Q: What does LAK on r2SCAN geometries give for an In atom (bonded to 6 O at 2.13 to 2.20 Å) in amorphous InGaZnO$_4$ (pristine structure from quench run 7) (remark: such values missed their lab check, which had only other elements; a learned potential made the glass)?
A: The C_Q(¹¹⁵In) is 188 MHz.

Q: What does r2SCAN give for an In atom (bonded to 5 O at 2.05 to 2.25 Å) in amorphous phase of In-Ga-Zn-O with 2:2:1 cation stoichiometry (pristine structure from quench run 6) (remark: such values missed their lab check, which had only other elements; a learned potential made the glass)?
A: The C_Q(¹¹⁵In) is 401 MHz and the η (EFG) is 0.77.

Task: estimate the r2SCAN result for an In atom (bonded to 5 O; 2.09 Å from the defect) at an O vacancy (charge +2; the missing O was bonded to 2 In and 1 Zn; nearest metals In at 2.1 Å, Zn at 2.2 Å, In at 2.3 Å, Zn at 2.9 Å and In at 2.9 Å) in amorphous ternary oxide containing indium and zinc in a mole ratio of 1 to 1 (remark: such values missed their lab check, which had only other elements; a learned potential made the glass; the sign means little, as η is near 1).
Answer: C_Q(¹¹⁵In) 258 MHz and η (EFG) 0.90

Task: estimate the LAK on r2SCAN geometries result for an In atom (bonded to 5 O; 3.61 Å from the defect) at interstitial H (charge -1; as a hydroxyl; nearest metals In at 2.6 Å, In at 2.7 Å, In at 2.8 Å, In at 2.9 Å and In at 3.1 Å) in amorphous ternary oxide containing indium and gallium in a mole ratio of 3 to 1 (remark: such values missed their lab check, which had only other elements; a learned potential made the glass; it may ionize in a larger cell; metals trap two of the electrons, and in HSE06 such forms are almost never as stable as charge +1; the sign means little, as η is near 1).
Answer: C_Q(¹¹⁵In) 234 MHz

Task: estimate the r2SCAN result for an In atom (bonded to 5 O; 3.91 Å from the defect) at interstitial H (charge -1; as H on metal; nearest metals Zn at 1.7 Å, Zn at 1.7 Å, In at 2.7 Å, In at 3.2 Å and Zn at 3.4 Å) in amorphous phase of In-Ga-Zn-O with 2:1:2 cation stoichiometry (remark: such values missed their lab check, which had only other elements; a learned potential made the glass; usually not the lowest form at this charge).
Answer: C_Q(¹¹⁵In) 295 MHz and η (EFG) 0.47

Task: estimate the r2SCAN result for an In atom (bonded to 6 O; 3.23 Å from the defect) at interstitial H (charge -1; as H on metal; nearest metals Zn at 1.7 Å, Zn at 1.7 Å, Zn at 1.8 Å, Zn at 2.8 Å and In at 3.2 Å) in amorphous ternary oxide containing indium and zinc in a mole ratio of 1 to 2 (remark: such values missed their lab check, which had only other elements; a learned potential made the glass; it may ionize in a larger cell; usually not the lowest form at this charge).
Answer: C_Q(¹¹⁵In) -88 MHz and η (EFG) 0.28

Q: What does HSE06 on r2SCAN geometries give for an In atom (bonded to 6 O; 3.99 Å from the defect) at an O vacancy holding one H (charge +1; as H on metal; the missing O was bonded to 2 In, 1 Ga and 1 Zn; nearest metals In at 2.0 Å, In at 2.2 Å, Zn at 2.5 Å, Ga at 2.8 Å and Zn at 3.6 Å) in amorphous phase of In-Ga-Zn-O with 5:1:3 cation stoichiometry (remark: such values missed their lab check, which had only other elements; a learned potential made the glass; the structure isn't a minimum in HSE06)?
A: The C_Q(¹¹⁵In) is -182 MHz.

Task: estimate the LAK on r2SCAN geometries result for an In atom (bonded to 4 O and 1 H; to 5 O without the defect; 1.95 Å from the defect) at an O vacancy holding two H (charge 0; as two H on metals; the missing O was bonded to 3 In; nearest metals In at 1.7 Å, In at 2.3 Å, In at 2.3 Å, In at 3.1 Å and In at 3.6 Å) in amorphous phase of In-Ga-Zn-O with 10:1:1 cation stoichiometry (remark: such values missed their lab check, which had only other elements; a learned potential made the glass).
Answer: C_Q(¹¹⁵In) 249 MHz

Q: What does HSE06 on r2SCAN geometries give for an In atom (bonded to 5 O and 1 H; to 5 O without the defect; 2.37 Å from the defect) at interstitial H (charge -1; as H on metal; nearest metals Zn at 1.7 Å, In at 2.3 Å, In at 2.4 Å, In at 2.5 Å and In at 3.0 Å) in amorphous phase of In-Ga-Zn-O with 4:1:1 cation stoichiometry (remark: such values missed their lab check, which had only other elements; a learned potential made the glass; usually not the lowest form at this charge; includes a lasting rearrangement of the glass)?
A: The C_Q(¹¹⁵In) is -179 MHz.

Task: estimate the HSE06 on r2SCAN geometries result for an In atom (bonded to 6 O; 3.05 Å from the defect) at interstitial H (charge +1; as a hydroxyl; nearest metals Ga at 2.4 Å, In at 2.6 Å, Zn at 2.6 Å, Ga at 2.8 Å and In at 3.1 Å) in amorphous phase of In-Ga-Zn-O with 3:2:1 cation stoichiometry (remark: such values missed their lab check, which had only other elements; a learned potential made the glass).
Answer: C_Q(¹¹⁵In) -157 MHz

Q: What does LAK on r2SCAN geometries give for an In atom (bonded to 6 O; 2.66 Å from the defect) at an O vacancy holding two H (charge +2; as one H on metal and a hydroxyl; the missing O was bonded to 3 In; nearest metals In at 1.9 Å, In at 2.1 Å, In at 2.3 Å, In at 3.1 Å and Ga at 3.3 Å) in amorphous In-Ga-Zn oxide (In:Ga:Zn = 2:1:1) (remark: such values missed their lab check, which had only other elements; a learned potential made the glass)?
A: The C_Q(¹¹⁵In) is 270 MHz.

Q: What does LAK on r2SCAN geometries give for an In atom (neighbours O at 2.03, 2.14, 2.15, 2.15 and 2.35 Å; nearest metal Zn at 3.01 Å; 2.36 Å from the defect) at an O vacancy (charge +2; the missing O was bonded to 3 In and 1 Zn; nearest metals In at 2.4 Å, In at 2.4 Å, In at 2.4 Å, Zn at 2.9 Å and In at 3.2 Å) in amorphous phase of In-Ga-Zn-O with 3:1:2 cation stoichiometry (remark: such values missed their lab check, which had only other elements; a learned potential made the glass)?
A: The C_Q(¹¹⁵In) is -318 MHz and the η (EFG) is 0.34.

Task: estimate the r2SCAN with semicore states result for an In atom (bonded to 6 O at 2.15 to 2.22 Å) in amorphous ternary oxide containing indium and zinc in a mole ratio of 1 to 3 (pristine structure from quench run 1) (remark: such values missed their lab check, which had only other elements; a learned potential made the glass).
Answer: C_Q(¹¹⁵In) 77 MHz

Q: What does r2SCAN give for an In atom (bonded to 6 O; 3.89 Å from the defect) at an O vacancy (charge 0; the missing O was bonded to 1 In and 2 Ga; nearest metals Ga at 1.5 Å, Ga at 1.5 Å, In at 2.3 Å, Ga at 2.7 Å and Ga at 3.5 Å) in amorphous phase of In-Ga-Zn-O with 2:3:1 cation stoichiometry (remark: such values missed their lab check, which had only other elements; a learned potential made the glass)?
A: The C_Q(¹¹⁵In) is 308 MHz and the η (EFG) is 0.62.

Q: What does HSE06 on r2SCAN geometries give for an In atom (bonded to 6 O at 2.09 to 2.41 Å) in amorphous In$_2$O$_3$ (pristine structure from quench run 4) (remark: such values missed their lab check, which had only other elements; a learned potential made the glass)?
A: The C_Q(¹¹⁵In) is -336 MHz.

Task: estimate the HSE06 on r2SCAN geometries result for an In atom (neighbours O at 2.06, 2.08, 2.12, 2.12 and 2.62 Å; nearest metal Zn at 3.00 Å; 2.59 Å from the defect) at an O vacancy (charge +2; the missing O was bonded to 2 In and 1 Zn; nearest metals In at 2.6 Å, In at 2.6 Å, Zn at 2.9 Å, Ga at 3.1 Å and In at 3.5 Å) in amorphous phase of In-Ga-Zn-O with 3:1:1 cation stoichiometry (remark: such values missed their lab check, which had only other elements; a learned potential made the glass; includes a lasting rearrangement of the glass).
Answer: C_Q(¹¹⁵In) 450 MHz and η (EFG) 0.27

Task: estimate the LAK on r2SCAN geometries result for an In atom (bonded to 6 O; 3.58 Å from the defect) at interstitial H (charge -1; as H on metal; nearest metals In at 1.8 Å, In at 2.2 Å, Ga at 2.3 Å, In at 2.6 Å and Ga at 3.5 Å) in amorphous ternary oxide containing indium and gallium in a mole ratio of 2 to 1 (remark: such values missed their lab check, which had only other elements; a learned potential made the glass; usually not the lowest form at this charge).
Answer: C_Q(¹¹⁵In) 97 MHz

Task: estimate the r2SCAN with semicore states result for an In atom (bonded to 5 O at 2.03 to 2.24 Å) in amorphous phase of In-Ga-Zn-O with 1:2:1 cation stoichiometry (pristine structure from quench run 3) (remark: such values missed their lab check, which had only other elements; a learned potential made the glass).
Answer: C_Q(¹¹⁵In) 209 MHz

Task: estimate the r2SCAN result for an In atom (bonded to 5 O at 2.06 to 2.21 Å) in amorphous In-Ga-Zn oxide (In:Ga:Zn = 1:3:6) (defect-free, quenched sample 3) (remark: such values missed their lab check, which had only other elements; a learned potential made the glass).
Answer: C_Q(¹¹⁵In) 258 MHz and η (EFG) 0.26

Q: What does r2SCAN give for an In atom (bonded to 5 O; 3.81 Å from the defect) at interstitial H (charge -1; as a hydroxyl; nearest metals Zn at 2.5 Å, Zn at 2.6 Å, In at 2.7 Å, In at 2.9 Å and Zn at 2.9 Å) in amorphous phase of In-Ga-Zn-O with 2:1:3 cation stoichiometry (remark: such values missed their lab check, which had only other elements; a learned potential made the glass; it may ionize in a larger cell; metals trap two of the electrons, and in HSE06 such forms are almost never as stable as charge +1)?
A: The C_Q(¹¹⁵In) is 183 MHz and the η (EFG) is 0.62.

Task: estimate the r2SCAN result for an In atom (bonded to 6 O at 2.14 to 2.47 Å) in amorphous ternary oxide containing indium and zinc in a mole ratio of 2 to 1 (pristine structure from quench run 2) (remark: such values missed their lab check, which had only other elements; a learned potential made the glass).
Answer: C_Q(¹¹⁵In) 186 MHz and η (EFG) 0.20